Calculated properties

Formula  Symmetry  System  Functional  Remark  Result
V2OF4  C2/c, #15  -  HISS  doubtful  hole mass (harmonic mean over directions) 4.955 m_e
Na2AgTl3S6  C2/m  -  r²SCAN  -  hole mass (harmonic mean over directions) 0.488 m_e; shear modulus (Hill average) 17.18 GPa; Young's modulus (Hill average) 46.17 GPa; highest zone-centre vibration of the computed cell 259.7 cm⁻¹; Poisson's ratio (Hill average) 0.344; longitudinal speed of sound in a polycrystal 3.431 km/s
nickel bismuth fluoride NiBi2F8  C2/m, #12  -  HISS  not the ground state; doubtful  hole mass (harmonic mean over directions) 4.246 m_e
CdZn3O4  I-42m  -  r²SCAN  -  hole mass (harmonic mean over directions) 0.390 m_e
RbAgH2Br4  I222  -  HSE06  doubtful  hole mass (harmonic mean over directions) 1.757 m_e
Cs3RbOBr2  Immm, #71  -  vdW-DF3-opt1  doubtful  hole mass (harmonic mean over directions) 1.007 m_e
CuNb2O6  P-1  -  r²SCAN  not the ground state  hole mass (harmonic mean over directions) 1.263 m_e; largest spin moment on one atom 0.692 μB
HMgOF  Pmn21, #31  -  SCAN  doubtful  hole mass (harmonic mean over directions) 1.702 m_e
barium strontium chromium oxide BaSrCrO4  P21/m, #11  -  PBEsol  doubtful  hole mass (harmonic mean over directions) 4.234 m_e
ordered FeSi3.5Ge0.5As1.5P2.5  P1, #1  -  PBEsol  -  hole mass (harmonic mean over directions) 2.199 m_e; median energy of the optical transitions 3.420 eV; energy of mixing from Fe2Si8As3P5 and Fe2Ge8As3P5 in the P1 structure 5.964 meV/atom
Ba3As2S8  P-3m1, #164  -  PBEsol+D3(BJ)  doubtful  hole mass (harmonic mean over directions) 0.579 m_e
strontium scandium bismuth oxide Sr2ScBiO6  R-3, #148  -  HSEsol  doubtful  hole mass (harmonic mean over directions) 1.139 m_e
ordered MgS0.6Te0.4  Immm, #71  -  MS2  -  hole mass (harmonic mean over directions) 0.398 m_e
FrCsTeCl6  F-43m, #216  -  MS2  -  hole mass (harmonic mean over directions) 2.559 m_e; energy of mixing from Fr2TeCl6 and Cs2TeCl6 in the Fm-3m structure 0.243 meV/atom
lutetium scandate (LuScO3)  P63/mmc, #194  -  r²SCAN  -  hole mass (harmonic mean over directions) 0.933 m_e
HfTeSe4  C2/m, #12  -  rVV10  -  hole mass (harmonic mean over directions) 0.140 m_e
tantalum niobium vanadium oxide Ta2NbVO10  Pm, #6  -  MVS  -  hole mass (harmonic mean over directions) 1.366 m_e
ZrSn3S7Se  Pm, #6  nanosheet, 2-layer slab  HLE17  -  hole mass (harmonic mean over directions) 0.369 m_e
Mg2GaPN4  Pmn21  -  r2SCAN+D3(BJ)-ATM  doubtful  hole mass (harmonic mean over directions) 1.560 m_e
cesium thallium iodide CsTl4I5  Immm, #71  -  LDA  doubtful  hole mass (harmonic mean over directions) 0.710 m_e
indium zirconium bromide In2ZrBr6  R-3, #148  -  rev-vdW-DF2  doubtful  hole mass (harmonic mean over directions) 0.764 m_e
KBiSTe  R3m, #160  -  SG4  doubtful  hole mass (harmonic mean over directions) 0.358 m_e
Ca2MnBr6  C2/m  sheet, 1 layer  r2SCAN+rVV10  -  hole mass (harmonic mean over directions) 1.190 m_e; largest spin moment on one atom 4.623 μB
2H-tungsten disulphide  -  nanosheet, 3-layer slab  rev-vdW-DF2  -  hole mass (harmonic mean over directions) 0.789 m_e
barium palladium oxide BaPdO3  C2/m, #12  -  PBEsol  doubtful  hole mass (harmonic mean over directions) 2.256 m_e
magnesium gallium sulfide Mg2Ga2S5  P-3m1, #164  -  TASK  -  hole mass (harmonic mean over directions) 0.947 m_e
CdSnAt4  P21/m, #11  -  HSE06  -  hole mass (harmonic mean over directions) 0.671 m_e
Ga6P5As  P31m, #157  -  SOGGA  -  hole mass (harmonic mean over directions) 0.226 m_e
Sb3AsSe6  P21/m, #11  nanosheet, 1 monolayer  vdW-DF2  -  hole mass (harmonic mean over directions) 1.222 m_e
titanium nickel platinum germanide Ti4NiPt3Ge4  P-43m, #215  -  HISS  -  hole mass (harmonic mean over directions) 0.574 m_e; shear modulus (Hill average) 81.60 GPa; Young's modulus (Hill average) 212.8 GPa; highest zone-centre vibration of the computed cell 316.0 cm⁻¹; energy of mixing from TiPtGe and TiNiGe in the F-43m structure 17.54 meV/atom; Poisson's ratio (Hill average) 0.304
ordered Zn1.5Cd0.5As2O7  P1, #1  -  PBEsol  -  hole mass (harmonic mean over directions) 1.698 m_e
ordered Al0.5Ga0.5SbO4  P2, #3  -  PBEsol  doubtful  hole mass (harmonic mean over directions) 2.368 m_e